{"formula": "clean (101)-oriented anatase-type TiO2 surface", "case": "surface Ti atom (bonded to 5 O, and to Cl of the adsorbate; 0.8 Å below the adsorbate-free surface's top heavy atom) beside intact adsorbed Cl2, coverage 0.86 × 10¹⁴ cm⁻²", "xc": "r2SCAN+rVV10", "smallest bonded Ti–O distance [Å]": 1.79, "d_max(Ti–O) [Å]": 2.04, "Ti(surface)-Cl(adsorbate) bond distance [Å]": 2.84}